Simulation summary

| Compound | Case | Method | Remark | Enthalpy of reaction at 298 K [eV] |
|---|---|---|---|---|
| reaction 1/2 [Cu(Me-amd)]2(g) + Zn(C2H5)2(g) → Cu(s) + Zn(Me-amd)(C2H5)(g) + 1/2 C2H4(g) + 1/2 C2H6(g) | Me-amd: N,N'-dimethylacetamidinate | ωB97M-V with measured sublimation enthalpies | this method missed its lab check | -0.92 |
| the reaction Ru(Me-amd)2(CO)2(g) + Al(CH3)3(g) → RuAl(s) + 7/2 C2H4(g) + 4 HCN(g) + 2 CO(g) + 9/2 H2(g) | Me-amd: N,N'-dimethylacetamidinate | CCSD(T) with measured sublimation enthalpies and rev-vdW-DF2's formation energy of the solid | - | 7.07 |